At the r²SCAN level, aluminum substituting for scandium at the coincidence interface of Al₃Sc(111) with N-terminated wurtzite-type AlN(0001̄) (antisite substitution at the most open Sc site, coverage one antisite per 1.16 nm², 4:13 surface-cell coincidence, twist 13.9°, AlN strained 3.2%/3.2%) (remark: not checked against measurements; an idealized interface, with no sites tried inside the AlN) shows a segregation energy relative to a substitutional site in bulk Al₃Sc (negative = favorable segregation) of -0.61 eV. At the r2SCAN + transition-state theory level, a single N₂ molecule in an interstitial position in amorphous 1:2 In-Ga oxide (averaged over void-adjacent sites) (remark: a learned potential made the glass; not checked against measurements; a lower hop is often missed; one hop doesn't show how mobile it is) shows a log₁₀(k/s⁻¹) of the lowest-barrier N₂ migration hop at 100 °C, q = 0 of -9.8, a log₁₀(k/s⁻¹) of the lowest-barrier N₂ migration hop at 250 °C, q = 0 of -3.3 and a log₁₀(k/s⁻¹) of the lowest-barrier N₂ migration hop at 400 °C, q = 0 of 0.3. At the r2SCAN+rVV10 level, wurtzite ZnO co-doped with Li (16.7% of cation sites) and Ga (16.7% of cation sites) (fully relaxed, single Zn₃₂Li₈Ga₈O₄₈ SQS) (remark: not checked against measurements) shows a √(C_33^D/ρ) of 6.18 km/s. At the r2SCAN+rVV10//rev-vdW-DF2 level, the reaction CH3OH* → CH3O* + H* on Ir(111) precovered with 2.9 PF3 per nm² (1.03 nm² cell) (remark: not checked against measurements) shows a surface reaction energy ΔE, each adsorbate in its own cell of 0.17 eV.